We ran PBEsol on SrIrGa3 (I4mm) and found that its bulk modulus K is 76 GPa.
We ran MACE-MPA-0+D3(BJ) (machine-learned potential) on SrCa2O3 (Immm) and found that its bulk modulus K is 88 GPa.
When Y2Co2RhSn (C2/m) is calculated with PBEsol, the bulk modulus K is 127 GPa.
We ran PBEsol on Sc2TiAlC (P4/mmm) and found that its bulk modulus K is 122 GPa.